Simulation summary

We ran DFT-r2SCAN on a neutral native Mg interstitial in monoclinic Mg2Au3Ag4 (C2/m) (calculated in a cell of 36 atoms) and found that its density of states within about 0.4 eV of the Fermi energy is 0.256 states/eV per atom.
When Mg substituting for Tl in TlCuPSe3 (P21/c) (1 in 8) is calculated with r²SCAN+rVV10 (remark: doubtful: a missing or small moment may come from starting with too little spin, or none), the substitution energy is 0.98 eV.
When a neutral Ni vacancy in NiCN2 (Cmcm) (32-atom cell) is calculated with DFT-HSE06 (remark: doubtful), the total spin magnetic moment of the cell is 0.000 μB.
When a neutral missing O atom (site 2 of 2) in rhombohedral Zr4O (R-3) (calculated in a cell of 30 atoms) is calculated with DFT-r2SCAN, the mean outward displacement of first-shell atoms from the defect site is 0.008 Å and the largest displacement of a host atom is 0.051 Å.
When monoclinic In2Cu2Hf2Se5S (Pm) is calculated with DFT-PBEsol, the volume per atom is 22.8 Å^3/atom.
When the (010) surface of ZrGe (Cmcm) (5.0 Å film) is calculated with DFT-HSE06, the theoretical energy band gap is 0.00 eV. In the lab, bulk ZrGe (Pnma) shows a band gap of 0 eV (metallic, no gap).
When a neutral native P interstitial in rhombohedral InGa5P6 (R3) (vs. pure elements, 24 atoms/cell) is calculated with DFT-PBEsol, the ΔEf is 2.70 eV.
When the (110) facet of tetragonal MnAgZn (P4/nmm) (3.9 Å thick film) is calculated with DFT-PBEsol, the surface energy is 1.71 J/m^2.
We ran DFT-HSE06 on the (11-20) surface of TaGe2 (P6222) (9.1 Å film) (remark: doubtful) and found that its density of states within about 0.2 eV of the Fermi energy is 0.234 states/eV per atom.
We ran DFT-HSE06 on the (100) facet of tetragonal GdPt2Ge2 (P4/nmm) (4.3 Å thick film) and found that its magnetic moment per atom is 1.41 Bohr magnetons per atom.
When tetragonal Ta5W4Cu (P4/mmm) is calculated with WC, the density of states within about 0.2 eV of the Fermi energy is 0.817 states/eV per atom.
We ran r²SCAN+SOC on neutral Ir on the Ti site in orthorhombic TiIrO4 (Pmn2_1) (vs. pure elements, 48 atoms/cell) and found that its ΔEf is 6.98 eV.
When the (11-20) facet of rhombohedral Rb4PtAs2 (R-3m) (8.7 Å thick film) is calculated with DFT-PBEsol, the theoretical energy band gap is 0.00 eV.
When a neutral Ge interstitial in La2Ni2GeAs (P-6m2) (24-atom cell, from the pure elements) is calculated with PET-OMAD-S (machine-learned potential), the ΔEf is 0.09 eV.
When the (110) facet of cubic MgHfNiZn (F-43m) (11.1 Å thick film) is calculated with DFT-HSE06, the theoretical energy band gap is 0.00 eV.
We ran DFT-HSE06 on a film with its surfaces parallel to the (10-10) planes of Ta2Fe3Co (approximately 12 Å thick, indexed in the ordered unit cell, with Mo on the outermost Fe sites) (remark: doubtful: the cells may be in different spin or electronic states, so their differences needn't come from the stated change) and found that its magnetic moment per atom is 1.39 Bohr magnetons per atom.
We ran DFT (LDA) on the (111) surface of Rh3Ni (Pm-3m) (6.4 Å film) (remark: doubtful: it includes the strain energy of another functional's geometry) and found that its surface energy is 2.57 J/m^2.
We ran DFT-HSE06 on the (110) facet of tetragonal Mg2Zr2Ti (I4/mmm) (8.5 Å thick film) and found that its theoretical energy band gap is 0.00 eV.
When a neutral missing Ru atom in tetragonal Ru2IrSi3 (P4/mmm) (vs. pure elements, 24 atoms/cell) is calculated with BEEF-vdW, the ΔEf is 1.69 eV.
We ran MACE-MPA-0 (machine-learned potential) on SrPtZn (P-6m2) and found that its VRH shear modulus G is 22.32 GPa, its polycrystalline Young's modulus (Hill) is 59.02 GPa, its elastic stiffness coefficient c11 is 102.5 GPa, its elastic stiffness coefficient c12 is 65.57 GPa, its elastic stiffness coefficient c13 is 31.44 GPa and its elastic stiffness coefficient c33 is 65.31 GPa.
When a neutral missing O atom (next to 2 Ti and 1 W) in monoclinic W2TiVO8 (P2/m) (vs. pure elements, 24 atoms/cell) is calculated with DFT-HSE06 (remark: not the ground state; doubtful: it includes the strain energy of another functional's geometry), the ΔEf is 5.71 eV.
When NbVS6 (P-1) is calculated with PBEsol+DMFT, the theoretical energy band gap is 0.00 eV.
When the (001) facet of monoclinic Ba4PdAu (C2/c) (12.7 Å thick film) is calculated with DFT-PBEsol, the density of states within about 0.2 eV of the Fermi energy is 0.865 states/eV per atom.
We ran DFT-PBEsol on tetragonal Y3AgPd8Bi4 (I4/mmm) and found that its density of states within about 0.4 eV of the Fermi energy is 0.452 states/eV per atom and its formation energy referenced to the P4/mmm phases of YPd2Bi and AgPd2Bi is 4.019 meV per atom.